1. FrLiZnPo2 (I-4m2), Sb substituting for Po, 1 in 10: GGA-PBEsol total spin moment ms of the cell 0.964 Bohr magnetons, maximum site-projected spin moment 0.235 Bohr magnetons
2. delafossite ScCuO2 (R-3m), As_{O} defect, 3.85% As doping: GGA-PBEsol total spin moment ms of the cell 1 Bohr magnetons, maximum site-projected spin moment 0.149 Bohr magnetons